HSE06 hybrid DFT predicts that Fe<sub>Ru</sub> in yttrium ruthenium gallium carbide YRu<sub>2</sub>Ga<sub>2</sub>C in P4/mmm (substituted fraction x = 1/8) has an energy of substitution of 1.73 eV. r2SCAN meta-GGA gives Vac<sub>Ni</sub><sup>0</sup> (next to 3 As) in La<sub>2</sub>Ni<sub>2</sub>AsP in P-6m2 (pure-element reservoirs, 24-atom supercell) a formation energy of 0.50 eV. HSE06 hybrid DFT predicts that the (100) facet of Zr-Sn compound Zr<sub>2</sub>Sn in P4/nmm (6.1 Å thick film) has a near-Fermi-level density of states (DOS, window half-width ≈ 0.2 eV) of 0.855 states/eV per atom. PET-OMat-S (machine-learned potential) gives Ta4CoIr3Ge4 in Pm a Hill-averaged shear modulus G<sub>H</sub> of 80.84 GPa, an E<sub>Hill</sub> of 216.5 GPa, an ω<sub>max</sub>(Γ) of the simulation cell of 282.9 cm⁻¹, a mixing energy relative to TaCoGe and TaIrGe in the Pnma structure of 1.395 meV per atom, a ν (Hill average) of 0.339 and a speed of sound (longitudinal, polycrystalline) of 4.733 km s⁻¹.